PBE gives Pb2SnSe4 [#40] a theoretical density of 6.498 g/cm³, a mean distance to the closest neighbouring atom of 2.709 Å, a lattice parameter along the a axis of 10.47 Å, a b-axis length of 10.77 Å, a c of 7.696 Å and an average distance from the Se site to its first coordination shell of 2.575 Å. PBE gives HfGeSi2O8 [#119] a theoretical density of 5.769 g/cm³, a mean distance to the closest neighbouring atom of 1.710 Å, a lattice parameter along the a axis of 6.445 Å, a c of 6.032 Å and a mean distance between the germanium site and the 8 closest atoms of 2.136 Å. PBE gives CrP [P63/mmc] a theoretical density of 5.578 g/cm³, a mean distance to the closest neighbouring atom of 2.328 Å, a lattice parameter along the a axis of 3.084 Å, a c of 5.997 Å and a mean distance between the phosphorus site and the 6 closest atoms of 2.328 Å. Measurements on CrP (Pnma) find a density of 5.49 g/cm³ (theoretical density). PBEsol gives CoRuAl2 [#123] a theoretical density of 7.222 g/cm³, a mean distance to the closest neighbouring atom of 2.505 Å, a lattice parameter along the a axis of 2.914 Å, a c of 5.792 Å and a mean distance between the ruthenium site and the 14 closest atoms of 2.701 Å. PBE+D3(BJ) predicts that ordered W0.75Mo0.25S2 [#187] has a theoretical density of 7.204 g/cm³, a mean distance to the closest neighbouring atom of 2.406 Å, a lattice parameter along the a axis of 3.152 Å, a c of 24.22 Å and a mean distance between the molybdenum site and the 6 closest atoms of 2.400 Å. r2SCAN predicts that BiGaS2Te [#44] has a theoretical density of 4.699 g/cm³, a mean distance to the closest neighbouring atom of 2.468 Å, a lattice parameter along the a axis of 7.056 Å, a b-axis length of 7.462 Å, a c of 12.63 Å and a mean distance between the bismuth site and the 4 closest atoms of 2.839 Å. rev-vdW-DF2 gives tetradymite-type Bi2Se2Te a theoretical density of 7.589 g/cm³, a mean distance to the closest neighbouring atom of 2.968 Å, a lattice parameter along the a axis of 4.265 Å, a c of 29.31 Å and a mean distance between the bismuth site and the 6 closest atoms of 3.075 Å. Experiment gives it a density of 7.94 g/cm³ (skippenite, calculated from X-ray cell) and a = 4.183, c = 29.12 Å (skippenite). r2SCAN gives TaWMo2N4 [#25] a theoretical density of 12.30 g/cm³, a mean distance to the closest neighbouring atom of 2.171 Å, a lattice parameter along the a axis of 2.889 Å, a b-axis length of 5.726 Å, a c of 4.998 Å and a mean distance between the nitrogen site and the 6 closest atoms of 2.197 Å. r2SCAN gives MnZnC2O6 [#148] a theoretical density of 4.071 g/cm³, a mean distance to the closest neighbouring atom of 1.462 Å, a lattice parameter along the a axis of 4.717 Å, a c of 15.26 Å and a mean distance between the manganese site and the 6 closest atoms of 2.186 Å. PBE predicts that Ba2BiTaSe6 [#225] has a theoretical density of 6.097 g/cm³, a mean distance to the closest neighbouring atom of 2.830 Å, a lattice parameter along the a axis of 10.74 Å and an average distance from the Se site to its first coordination shell of 2.555 Å. PBEsol predicts that HfNbMo2 [#10] has a theoretical density of 11.34 g/cm³, a mean distance to the closest neighbouring atom of 2.737 Å, a lattice parameter along the a axis of 2.885 Å, a b-axis length of 4.432 Å, a c of 5.381 Å and a conventional-cell β of 99.42 deg. PBEsol predicts that PbSnSeTe [R3m] has a theoretical density of 7.439 g/cm³, a mean distance to the closest neighbouring atom of 3.047 Å, a lattice parameter along the a axis of 4.382 Å, a c of 21.45 Å and a mean distance between the tin site and the 6 closest atoms of 3.064 Å. PBE gives SnNb3C2Ge2 [#156] a theoretical density of 6.562 g/cm³, a mean distance to the closest neighbouring atom of 2.276 Å, a lattice parameter along the a axis of 3.305 Å, a c of 15.16 Å and an average distance from the Nb site to its first coordination shell of 2.468 Å. PBEsol predicts that Cd3ZnTe4 [Cmmm] has a theoretical density of 7.247 g/cm³, a mean distance to the closest neighbouring atom of 2.828 Å, a lattice parameter along the a axis of 8.423 Å, a b-axis length of 11.86 Å, a c of 4.190 Å and an average distance from the Te site to its first coordination shell of 2.923 Å. LDA predicts that calcium hydride (CaH2) [#136] has a theoretical density of 1.591 g/cm³, a mean distance to the closest neighbouring atom of 2.190 Å, a lattice parameter along the a axis of 4.926 Å, a c of 3.622 Å and a mean distance between the calcium site and the 6 closest atoms of 2.213 Å. Measurements on CaH2 (distorted PbCl2 type, Pnma) find a density of 1.9 g/cm³. rev-vdW-DF2 gives MgCuO2 [#99] a theoretical density of 3.798 g/cm³, a mean distance to the closest neighbouring atom of 1.965 Å, a lattice parameter along the a axis of 3.897 Å, a c of 10.35 Å and a mean distance between the copper site and the 4 closest atoms of 1.965 Å.